Calculated properties

r2SCAN gives a (101) slab of V2B in I4/mcm, No. 140 a work function of 3.6 eV.
r2SCAN predicts that a (21-30) slab of Ta2V3Si in P63/mmc, No. 194 has a work function of 3.9 eV.